First-principles data

Task: estimate the r2SCAN result for O4 Sn1 V2 (P1, no. 1).
Answer: largest atomic moment 1.50 μB, magnetisation 0.00 T and lead of parallel spins over the best other order -34 meV per magnetic atom

Task: estimate the r2SCAN+rVV10 result for Au1 Rb3 (Cmcm, no. 63).
Answer: exfoliation energy 21.0 meV/Å² and exfoliation energy without the dispersion term 17.2 meV/Å²

Q: What does r2SCAN give for a $\mathrm{V_{N}}^{0}$ center in manganese silicon nitride (MnSiN$_2$) (Pna2$_1$, no. 33) (nitrogen chemical potential at its upper limit)?
A: The formation energy is 4.41 eV.

Q: What does r2SCAN give for Ge3 Ta5 (I4/mcm, no. 140)?
A: The bulk modulus is 210 GPa.

Task: estimate the r2SCAN+rVV10 result for a $\mathrm{V_{Ag}}^{0}$ center in Ag2 Se1 Te2 (R$\bar{3}$m, no. 166) (silver chemical potential at its upper limit).
Answer: formation energy 0.37 eV

Q: What does r2SCAN give for Ca1 Ir2 Si2 (P4/nmm, no. 129)?
A: The energy of the cheapest swap of two unlike atoms is 2.16 eV.

Q: What does r2SCAN give for CsZr22Si16Te4 (Cmmm)?
A: The net magnetic moment is 0.00 μB per atom.

Task: estimate the r2SCAN result for Ni1 Ti2 W1(111) surface (Fm$\bar{3}$m, no. 225) (non-spin-polarized).
Answer: surface energy 2.65 J/m²

Q: What does r2SCAN give for Ge1 K4 Pd2 S24 Si9(100) surface (P4/n, no. 85)?
A: The surface energy is 0.10 J/m².

Q: What does r2SCAN give for Mn4CoBi2 (I4/mcm)?
A: The volume is 19.0 Å³ per atom.

Task: estimate the r2SCAN result for C1 La2 Si1 (I$\bar{4}$2d, no. 122).
Answer: volume 23.8 Å³ per atom

Task: estimate the r2SCAN result for Bi1 Rh1 S1 (P2$_1$3, no. 198).
Answer: formation energy -0.49 eV per atom

Task: estimate the derived from HSE06, and from the study of self-trapping (r2SCAN, with the carrier's self-interaction removed) result for Cl8 Cu1 Li7 (Fm$\bar{3}$m, no. 225).
Answer: theoretical band gap less the depth of the self-trapped hole's level 2.91 eV

Task: estimate the HSE06 result for Al1 S1 Si2 (P$\bar{3}$m1, no. 164).
Answer: theoretical band gap 1.06 eV

Task: estimate the HSE06 result for Ag1 Ge1 In1 S2 Se2 (C2, no. 5).
Answer: theoretical least direct gap 2.37 eV

Task: estimate the r2SCAN result for lutetium monogermanide (LuGe) (Cmcm, no. 63).
Answer: net magnetic moment 0.00 μB per atom